DFT results

| Compound | Case | Theory | Remark | Result |
|---|---|---|---|---|
| Si-Si bond oxidation in an aqueous medium with HO2⁻ as the oxidant (silicon represented by a SiF3-Si(SiH3)3 cluster) | 3 more waters included explicitly, 1 mol dm⁻³ etchant, oxidation proceeds stepwise | ωB97M-V/C-PCM//B3LYP-D4 | this method missed its lab check; the change with temperature is unreliable | log10 of the Eyring rate per bond in s⁻¹ (80 °C, 1 mol/L of etchant) 7.4 |
| acid hydrolysis of the Si–N bond in SiH3-NHSiH3 (a cluster model of H-rich nitride or polysilazane) by H3O⁺ in aqueous solution | extra explicit waters: 3, etchant: 1 M, mechanism: associative | DLPNO-CCSD(T)/CBS//B3LYP-D4 plus ωB97M-V/SMD solvation | this method missed its lab check; the change with temperature is unreliable; rough, as its top isn't a saddle; ωB97M-V's Si-N barriers are far below those from measured etch rates | log10 of the Eyring rate per bond in s⁻¹ (80 °C, 1 mol/L of etchant) 6.3; log10 of the Eyring rate per bond in s⁻¹ (160 °C, 1 mol/L of etchant) 6.2 |
| aqueous cleavage of the Sb-O bond of Sb(OH)2-OSb(OH)2 (a cluster model of the native oxide of a III-V compound of Sb) by F⁻ | extra explicit waters: 3, etchant: 1 M, mechanism: associative | PBE0-D3(BJ)/SMD//B3LYP-D4 | this method missed its lab check; the change with temperature is unreliable | log10 of the Eyring rate per bond in s⁻¹ (80 °C, 1 mol/L of etchant) 2.7 |
| F⁻ attack on SiH(SiH3)2–H (molecular model of silicon) in water with rupture of the Si–H bond | extra explicit waters: 2, etchant: 1 M, mechanism: associative | PBE0-D3(BJ)/SMD//B3LYP-D4 | this method missed its lab check; the change with temperature is unreliable | log10 of the Eyring rate per bond in s⁻¹ (80 °C, 1 mol/L of etchant) -4.4 |
| the aqueous cleavage of the Ta-N bond of TaO(OH)2-NHTaO(OH)2 (a cluster model of the oxidised surface of a nitride of Ta) by HF | 3 further explicit waters, etchant at 1 mol/L, a path on which the metal first binds the new group | r2SCAN-D4/SMD//B3LYP-D4 | this method missed its lab check; the change with temperature is unreliable; B3LYP-D4 and ωB97M-V disagree, so the saddle may be misplaced; a lower path may exist; the metal has fewer neighbors than in many solids, so may react far more easily than its film; the metal may hold too few waters; ωB97M-V's barriers on metals are below measured ones; forms with a further bridge, which can be much lower, were left out | log10 of the Eyring rate per bond in s⁻¹ (80 °C, 1 mol/L of etchant) -7.9 |
| Si(OH)3-N(SiH3)2 + H2O reaction in aqueous solution (Si–N cleavage, silicon nitride cluster model) | extra explicit H2O: 3, medium: pure water, mechanism: associative | LC-ωPBE-D3(BJ)/SMD//B3LYP-D4 | this method missed its lab check; the change with temperature is unreliable; ωB97M-V's Si-N barriers are far below those from measured etch rates | log10 of the Eyring rate per bond in s⁻¹ (80 °C, in pure water) -3.3; log10 of the Eyring rate per bond in s⁻¹ (160 °C, in pure water) -2.3 |
| aqueous germanium–hydrogen bond oxidation in the Ge(SiH3)(OH)2–H cluster model of SiGe with H2O2 as the oxidant | one-step oxidation pathway at c_etchant = 1 M, model with 3 additional explicit H₂O | LC-ωPBE-D3(BJ)/SMD//B3LYP-D4 | this method missed its lab check; the change with temperature is unreliable; B3LYP-D4 and ωB97M-V disagree, so the saddle may be misplaced; ωB97M-V's barriers for Ge and SiGe are far above those from measured etch rates | log10 of the Eyring rate per bond in s⁻¹ (80 °C, 1 mol/L of etchant) -16.5 |
| aqueous-phase W–O bond scission by HF + H3O⁺ in the WO3 model cluster WO2(OH)-OWO2OH | 3 extra explicit H2O, [preassociated etchant] = 1 M, via initial coordination of the entering group to the metal | LC-ωPBE-D3(BJ)/SMD//B3LYP-D4 | this method missed its lab check; the change with temperature is unreliable; the metal has fewer neighbors than in many solids, so may react far more easily than its film; the metal may hold too few waters; ωB97M-V's barriers on metals are below measured ones; forms with a further bridge, which can be much lower, were left out | log10 of the Eyring rate per bond in s⁻¹ (80 °C, 1 mol/L of preassociated etchant) 5.4 |
| H3PO4-induced Si–N bond scission at the Si(OH)2-NH unit of the silicon nitride model ring Si(OH)2NH(SiH2NH)2 in water | extra explicit waters: 3, etchant: 1 M, mechanism: associative | ωB97M-V/C-PCM//B3LYP-D4 | this method missed its lab check; the change with temperature is unreliable; ωB97M-V's Si-N barriers are far below those from measured etch rates | log10 of the Eyring rate per bond in s⁻¹ (80 °C, 1 mol/L of etchant) 6.3; log10 of the Eyring rate per bond in s⁻¹ (160 °C, 1 mol/L of etchant) 5.5 |
| the aqueous cleavage of the Ta-O bond of TaO(OH)2-OTaO(OH)2 (a cluster model of Ta2O5) by HF with H3O⁺ | 3 further explicit waters, etchant at 1 mol/L, its parts already together, a path on which the metal first binds the new group | LC-ωPBE-D3(BJ)/SMD//B3LYP-D4 | this method missed its lab check; the change with temperature is unreliable; the metal has fewer neighbors than in many solids, so may react far more easily than its film; the metal may hold too few waters; ωB97M-V's barriers on metals are below measured ones; forms with a further bridge, which can be much lower, were left out | log10 of the Eyring rate per bond in s⁻¹ (80 °C, 1 mol/L of preassociated etchant) 2.0 |
| Si-C bond breaking by aqueous F⁻ etchant on SiC or SiCO (both represented by the Si(OH)3-CH2SiH3 cluster) | extra explicit waters: 4, etchant: 1 M, mechanism: associative | r2SCAN-D4/SMD//B3LYP-D4 | this method missed its lab check; the change with temperature is unreliable | log10 of the Eyring rate per bond in s⁻¹ (80 °C, 1 mol/L of etchant) -7.3 |
| aqueous cleavage of the In-O bond of In(OH)2(H2O)-OGa(OH)2(H2O) (a cluster model of an oxide of In, Ga, Zn or Sn, such as IGZO or ITO) by oxalic acid | 3 added explicit waters, c(etchant) = 1 mol/L, via initial addition of the new group to the metal | ωB97M-V/C-PCM//B3LYP-D4 | this method missed its lab check; the change with temperature is unreliable; the metal has fewer neighbors than in many solids, so may react far more easily than its film; the metal may hold too few waters; ωB97M-V's barriers on metals are below measured ones; forms with a further bridge, which can be much lower, were left out | log10 of the Eyring rate per bond in s⁻¹ (80 °C, 1 mol/L of etchant) 0.8 |
| Zr–O bond-breaking reaction between HF2⁻ and Zr(OH)3-OSi(OH)3 (zirconium silicate in the cluster approximation) under aqueous conditions | 3 added explicit waters, c(etchant) = 1 mol/L, via initial addition of the new group to the metal | PBE0-D3(BJ)/SMD//B3LYP-D4 | this method missed its lab check; the change with temperature is unreliable; the metal has fewer neighbors than in many solids, so may react far more easily than its film; the metal may hold too few waters; ωB97M-V's barriers on metals are below measured ones; forms with a further bridge, which can be much lower, were left out | log10 of the Eyring rate per bond in s⁻¹ (80 °C, 1 mol/L of etchant) 5.8 |
| aqueous cleavage of the Si-O bond of Si(OH)3-OH by H2O2 (keeping its O-O bond) | extra explicit waters: 3, etchant: 1 M, mechanism: associative | PBE0-D3(BJ)/SMD//B3LYP-D4 | this method missed its lab check; the change with temperature is unreliable | log10 of the Eyring rate per bond in s⁻¹ (80 °C, 1 mol/L of etchant) 0.5 |
| OH⁻ attack on Si(GeH3)F2–H (molecular model of SiGe) in water with rupture of the Si–H bond | extra explicit waters: 3, etchant: 1 M, mechanism: associative | ωB97M-V/C-PCM//B3LYP-D4 | this method missed its lab check; the change with temperature is unreliable; another path, with a much lower barrier, may be taken instead | log10 of the Eyring rate per bond in s⁻¹ (80 °C, 1 mol/L of etchant) 2.2 |
| the aqueous cleavage of the Si-O bond of SiH2(SiH3)-OH (a cluster model of silicon) by HF | 3 further explicit waters, etchant at 1 mol/L, associative path | PBE0-D3(BJ)/SMD//B3LYP-D4 | this method missed its lab check; the change with temperature is unreliable | log10 of the Eyring rate per bond in s⁻¹ (80 °C, 1 mol/L of etchant) 3.4 |